{"formula": "monoclinic zirconium dioxide", "case": "Y-N pair (Y_Zr–N_O), charge -1, spin 1/2, on the O site with 4 Zr at a mean 2.21 Å, about C1 symmetry, nucleus: Zr with 6 O at 2.07 to 2.25 Å and 1 N at 2.25 Å, 2.25 Å from the atom with the most spin", "xc": "DD-PBE0 on HSE06 geometries", "remark": "this charge is never the stable one; the isotropic part is numerically unsure by about 3 MHz; the isotropic part lacks core polarization", "⁹¹Zr isotropic hyperfine coupling constant [MHz]": 9.98}